DFT results

a-InGaZnO4 (cooling rate 270 K/ps), O atom (of a hydroxyl; neighbours Zn at 2.00 Å (which has 5 O), Ga at 2.05 Å (6 O), In at 2.25 Å (6 O); H at 0.975 Å; 0.97 Å from the defect) at interstitial H (charge -1; as a hydroxyl; nearest metals Zn at 2.5 Å, Ga at 2.8 Å, In at 2.9 Å, Zn at 3.0 Å and Ga at 3.1 Å) by r2SCAN meta-GGA (remark: not checked against measurements; a learned potential made the glass; metals trap two of the electrons, and in HSE06 such forms are almost never as stable as charge +1; includes a lasting rearrangement of the glass; without the cell's charged background, about 0.2 eV higher per unit of positive charge; with the core hole its sign may differ) -> ΔEB(O 1s, initial state) with respect to the pristine-film O average 0.59 eV, O 1s binding energy shift without final-state effects, relative to the same atom in the absence of the defect 1.22 eV